Crystal	Space group	Theory	Electronic permittivity by r2SCAN
TlPS4	I-4	r2SCAN	6.65